Simulation summary

## Pd8Bi2Sb (space group #71)
r2SCAN results
interband part of Im ε(ω) at a photon energy of 0.5 eV: 84
interband part of Im ε(ω) at a photon energy of 0.75 eV: 51
interband part of Im ε(ω) at a photon energy of 1 eV: 31
interband part of Im ε(ω) at a photon energy of 1.25 eV: 27
interband part of Im ε(ω) at a photon energy of 1.5 eV: 24
interband part of Im ε(ω) at a photon energy of 2 eV: 17

## Y6CO3N2 (space group C2/m)
r2SCAN results
interband part of Im ε(ω) at a photon energy of 3 eV: 2.4
interband part of Im ε(ω) at a photon energy of 5 eV: 2.9

## ScRhZn2 (space group #139)
r2SCAN results
interband part of Im ε(ω) at a photon energy of 3 eV: 22
interband part of Im ε(ω) at a photon energy of 5 eV: 5.9

## Ni7Ir (space group Fm-3m)
r2SCAN results
interband part of Im ε(ω) at a photon energy of 0.5 eV: 115
interband part of Im ε(ω) at a photon energy of 0.75 eV: 62
interband part of Im ε(ω) at a photon energy of 1 eV: 44
interband part of Im ε(ω) at a photon energy of 1.25 eV: 40
interband part of Im ε(ω) at a photon energy of 1.5 eV: 34
interband part of Im ε(ω) at a photon energy of 2 eV: 27

## In3AsS2 (space group #71)
r2SCAN results
interband part of Im ε(ω) at a photon energy of 0.5 eV: 27
interband part of Im ε(ω) at a photon energy of 0.75 eV: 23
interband part of Im ε(ω) at a photon energy of 1 eV: 26
interband part of Im ε(ω) at a photon energy of 1.25 eV: 13
interband part of Im ε(ω) at a photon energy of 1.5 eV: 8.0
interband part of Im ε(ω) at a photon energy of 2 eV: 3.8

## IrPdZn6 (space group #25)
r2SCAN results
interband part of Im ε(ω) at a photon energy of 3 eV: 11
interband part of Im ε(ω) at a photon energy of 5 eV: 8.0

## SrAg2Au10 (space group #69)
r2SCAN results
interband part of Im ε(ω) at a photon energy of 0.5 eV: 114
interband part of Im ε(ω) at a photon energy of 0.75 eV: 64
interband part of Im ε(ω) at a photon energy of 1 eV: 45
interband part of Im ε(ω) at a photon energy of 1.25 eV: 26
interband part of Im ε(ω) at a photon energy of 1.5 eV: 17
interband part of Im ε(ω) at a photon energy of 2 eV: 8.5

## MgCu5Ga2 (space group P4/mmm)
r2SCAN results
interband part of Im ε(ω) at a photon energy of 0.5 eV: 43
interband part of Im ε(ω) at a photon energy of 0.75 eV: 13
interband part of Im ε(ω) at a photon energy of 1 eV: 6.7
interband part of Im ε(ω) at a photon energy of 1.25 eV: 3.2
interband part of Im ε(ω) at a photon energy of 1.5 eV: 1.9
interband part of Im ε(ω) at a photon energy of 2 eV: 4.4

## CaMgAu (space group P4/nmm)
r2SCAN results
interband part of Im ε(ω) at a photon energy of 3 eV: 4.1
interband part of Im ε(ω) at a photon energy of 5 eV: 4.7

## Zn5Ga2 (space group I4/mmm)
r2SCAN results
interband part of Im ε(ω) at a photon energy of 3 eV: 8.3
interband part of Im ε(ω) at a photon energy of 5 eV: 1.3

## CaEu2AsCl3 (space group #123)
r2SCAN+rVV10 results
interband part of Im ε(ω) at a photon energy of 3 eV: 2.7
interband part of Im ε(ω) at a photon energy of 5 eV: 2.8

## LiRuO4 (space group Cmcm)
r2SCAN results
interband part of Im ε(ω) at a photon energy of 0.5 eV: 0.91
interband part of Im ε(ω) at a photon energy of 0.75 eV: 0.03
interband part of Im ε(ω) at a photon energy of 1 eV: 0.00
interband part of Im ε(ω) at a photon energy of 1.25 eV: 0.00
interband part of Im ε(ω) at a photon energy of 1.5 eV: 0.00
interband part of Im ε(ω) at a photon energy of 2 eV: 0.24

## LaSc4In5 (space group #123)
r2SCAN results
interband part of Im ε(ω) at a photon energy of 0.5 eV: 43
interband part of Im ε(ω) at a photon energy of 0.75 eV: 54
interband part of Im ε(ω) at a photon energy of 1 eV: 40
interband part of Im ε(ω) at a photon energy of 1.25 eV: 37
interband part of Im ε(ω) at a photon energy of 1.5 eV: 28
interband part of Im ε(ω) at a photon energy of 2 eV: 21

## Sr2MgGeN (space group #123)
r2SCAN results
interband part of Im ε(ω) at a photon energy of 0.5 eV: 12
interband part of Im ε(ω) at a photon energy of 0.75 eV: 10
interband part of Im ε(ω) at a photon energy of 1 eV: 7.4
interband part of Im ε(ω) at a photon energy of 1.25 eV: 3.8
interband part of Im ε(ω) at a photon energy of 1.5 eV: 3.3
interband part of Im ε(ω) at a photon energy of 2 eV: 6.5

## YTaFe2 (space group #123)
r2SCAN results
interband part of Im ε(ω) at a photon energy of 0.5 eV: 42
interband part of Im ε(ω) at a photon energy of 0.75 eV: 34
interband part of Im ε(ω) at a photon energy of 1 eV: 37
interband part of Im ε(ω) at a photon energy of 1.25 eV: 26
interband part of Im ε(ω) at a photon energy of 1.5 eV: 21
interband part of Im ε(ω) at a photon energy of 2 eV: 17

## SrAgIn4 (space group #63)
r2SCAN results
interband part of Im ε(ω) at a photon energy of 3 eV: 10
interband part of Im ε(ω) at a photon energy of 5 eV: 2.9